First-principles data

PBEsol on HSE06 geometries run on α-quartz SiO2 [P3221], As on Si's site next to B on Si's site, charge +1, spin 1/2, about C1 symmetry, nucleus: Si with 4 O at 1.59 to 1.70 Å, 1.7 Å from the atom with the most spin (remark: HSE06, which gave the structure, may spread the hole too far) finished: spin-up minus spin-down electron count in the atom's Voronoi cell = -0.003 electrons
transition-state theory on optB88-vdW//r²SCAN+rVV10 (no better than guessing on published processes) run on clean Ru(0001) compared with amorphous HfO2 with an OH density of 6.7 nm⁻², initial uptake of dichlorobis(cyclopentadienyl)hafnium after the inhibitor bis(dimethylamino)dimethylsilane (100 Pa; a full layer wherever it stays), P_prec = 10 Pa (remark: r2SCAN+rVV10 missed its lab check on sticking probabilities; first steps on ideal surfaces, not a film's selectivity; one patch of a glass that a learned potential made; the limits are for a further step that takes 1 s or no time; this approach missed its lab check on selectivity; uptake on HfO2 is rough; uptake on Ru(0001) is rough) finished: lower limit of log10 of the uptake-rate ratio Ru(0001)/HfO2 at 150 °C = -0.6, lower limit of log10 of the uptake-rate ratio Ru(0001)/HfO2 at 250 °C = -1.1, lower limit of log10 of the uptake-rate ratio Ru(0001)/HfO2 at 350 °C = -1.4, log10(uptake rate on Ru(0001) / uptake rate on HfO2) at 150 °C, upper limit = 2.0, log10(uptake rate on Ru(0001) / uptake rate on HfO2) at 250 °C, upper limit = 0.9, log10(uptake rate on Ru(0001) / uptake rate on HfO2) at 350 °C, upper limit = 0.3
rev-vdW-DF2 run on an adlayer of CH3C on Ni/Si-terminated NiSi(111), 1.16 nm² cell (remark: not checked against measurements) finished: average formation energy per adsorbed species at 0.9 per square nanometre, relative to CH4 and H2 in the gas phase = 1.54 eV, average formation energy per adsorbed species at 3.5 per square nanometre, relative to CH4 and H2 in the gas phase = 1.68 eV, average formation energy per adsorbed species at 5.2 per square nanometre, relative to CH4 and H2 in the gas phase = 1.71 eV
LAK on r²SCAN geometries run on amorphous oxide of Ga and Zn in the atomic ratio 1:5, O atom (bonded to 1 Ga and 3 Zn; 3.51 Å from the defect) at an O vacancy (charge 0; the missing O was bonded to 1 Ga and 2 Zn; nearest metals Ga at 1.6 Å, Zn at 1.7 Å, Zn at 2.4 Å, Zn at 2.8 Å and Zn at 2.8 Å) (remark: such values missed their lab check; a learned potential made the glass) finished: oxygen-17 quadrupolar coupling C_Q = -3.54 MHz
r²SCAN-D4//ωB97X-D3(BJ) run on gaseous SiFBr3, name: tribromofluorosilane (remark: this method's mean absolute error is over its lab check's limit) finished: ionisation energy (vertical) = 10.36 eV
ωB97X-D3(BJ) run on gaseous Rh(SiH3)2Cp finished: net dipole moment = 4.11 D
rev-vdW-DF2 run on CH2C(CH)CH2 adsorbed on Mo/N-terminated β-Mo2N(001) (remark: this method missed its lab check; the program warned about an electronic state) finished: energy of formation from CH4(g) and H2(g) = 2.30 eV
PBEsol on HSE06 geometries run on alpha-Al2O3 [R-3c], N on O's site, charge +2, spin 1/2, about C1 symmetry, nucleus: Al with 5 O at 1.75 to 2.08 Å and 1 N at 2.06 Å, 2.06 Å from the atom with the most spin (remark: the isotropic part lacks core polarization) finished: a_iso(²⁷Al) = -6.98 MHz, ²⁷Al anisotropic hyperfine constant b (A∥ = a + 2b) = 1.55 MHz